DFT results

trigonal TlMnRuO6 [P312, no. 149] by DFT (r2SCAN) → minimum manganese–oxygen bond distance d_min 1.89 Å, minimum ruthenium–oxygen bond distance d_min 1.94 Å, minimum thallium–oxygen bond distance d_min 2.28 Å
PtCu6Au [P4/mmm] by DFT (r2SCAN) → nearest-neighbour Cu–Cu distance 2.60 Å, minimum platinum–copper bond distance d_min 2.60 Å, minimum copper–gold bond distance d_min 2.63 Å
La3ScAu2 [Ibam] by DFT (r2SCAN) → minimum scandium–gold bond distance d_min 2.79 Å, minimum lanthanum–gold bond distance d_min 2.97 Å
hexagonal SrNi2Rh3 [P6/mmm, no. 191] by DFT (r2SCAN) → minimum nickel–rhodium bond distance d_min 2.51 Å, minimum strontium–nickel bond distance d_min 3.05 Å
monoclinic NaGeCl3 [P2_1/c, no. 14] by r2SCAN+rVV10 → minimum germanium–chlorine bond distance d_min 2.35 Å, minimum sodium–chlorine bond distance d_min 2.74 Å
monoclinic Li3Pa2TiSe6 [C2/m, no. 12] by DFT (r2SCAN) → minimum lithium–selenium bond distance d_min 2.69 Å, minimum titanium–selenium bond distance d_min 2.73 Å, minimum protactinium–selenium bond distance d_min 2.81 Å
triclinic CsTlOs2O8 [P-1, no. 2] by r2SCAN+rVV10 → minimum osmium–oxygen bond distance d_min 1.74 Å, minimum thallium–oxygen bond distance d_min 2.68 Å, minimum cesium–oxygen bond distance d_min 3.02 Å
orthorhombic YbPtZn [Pnma, no. 62] by DFT (r2SCAN) → minimum platinum–zinc bond distance d_min 2.60 Å, minimum ytterbium–platinum bond distance d_min 2.93 Å
monoclinic Sr2YTe3 [C2/m, no. 12] by r2SCAN+rVV10 → minimum yttrium–tellurium bond distance d_min 3.13 Å, minimum strontium–tellurium bond distance d_min 3.23 Å
orthorhombic Rb2AgVTe4 [Fddd, no. 70] by r2SCAN+rVV10 → minimum vanadium–tellurium bond distance d_min 2.52 Å, minimum silver–tellurium bond distance d_min 2.76 Å, minimum rubidium–tellurium bond distance d_min 3.63 Å
monoclinic Al2TiI4Br4 [C2/m, no. 12] by r2SCAN+U+rVV10 → minimum aluminum–bromine bond distance d_min 2.27 Å, minimum aluminum–iodine bond distance d_min 2.56 Å, minimum titanium–bromine bond distance d_min 2.74 Å
monoclinic Ra4SiI4 [C2/m, no. 12] by r2SCAN+rVV10 → minimum radium–silicon bond distance d_min 3.27 Å, minimum radium–iodine bond distance d_min 3.57 Å
tetragonal Li2SrHfF8 [I-4, no. 82] by DFT (r2SCAN) → minimum lithium–fluorine bond distance d_min 1.90 Å, minimum hafnium–fluorine bond distance d_min 2.07 Å, minimum strontium–fluorine bond distance d_min 2.42 Å
Rb6KO4 [P63mc] by r2SCAN+rVV10 → minimum potassium–oxygen bond distance d_min 2.50 Å, minimum rubidium–oxygen bond distance d_min 2.70 Å
cubic Rb2LiScF6 [Fm-3m, no. 225] by DFT (r2SCAN) → minimum scandium–fluorine bond distance d_min 2.02 Å, minimum lithium–fluorine bond distance d_min 2.13 Å, minimum rubidium–fluorine bond distance d_min 2.94 Å
trigonal SrCoIrO6 [P312, no. 149] by r2SCAN+U → minimum cobalt–oxygen bond distance d_min 1.88 Å, minimum iridium–oxygen bond distance d_min 1.90 Å, minimum strontium–oxygen bond distance d_min 2.51 Å